Calculated properties

Q: What does r2SCAN+U give for CaTi11O20 (P-1, triclinic)?
A: The electron effective mass at 10° from the b axis is 4.9 m0 and the electron effective mass me* at 11° from the (001) normal is 14 m0.

Task: estimate the DFT (r2SCAN) result for NbV3W2 (Cmmm).
Answer: mean imaginary part of the interband dielectric function from 800 to 2500 nm 25

Q: What does r2SCAN+U give for KMo(BO3)2 (R-3, rhombohedral)?
A: The computed electronic band gap is 1.28 eV.

Task: estimate the DFT (r2SCAN) result for K4ZnU3N8 (R-3m, rhombohedral).
Answer: average QTAIM atomic volume of K 19.0 Å^3, average QTAIM atomic volume of Zn 12.5 Å^3, average QTAIM atomic volume of U 15.7 Å^3 and average QTAIM atomic volume of N 15.6 Å^3